Computed values

compound & symmetry & case & method & result \\
\hline
monoclinic ordered Mg$_{0.25}$Cd$_{0.5}$Zn$_{0.25}$S$_{0.25}$Se$_{0.75}$ & Pm, no. 6 & - & r2SCAN+SOC & energy of formation -0.95 eV per atom \\
MgLa2SiO6 & R-3 & - & SevenNet-l3i5 (machine-learned potential) & lowest optical phonon at the zone centre (negative if imaginary) 29.62 cm⁻¹ \\
orthorhombic ordered Sr$_{0.5}$Ca$_{0.5}$I$_{2}$ & Cmmm, no. 65 & - & DFT (LDA) & volume 42.2 Å³ per atom \\
cubic La$_{7}$In & Fm$\bar{3}$m, no. 225 & uniaxially strained by +1.5% along [110] & HISS & volume 36.5 Å³ per atom \\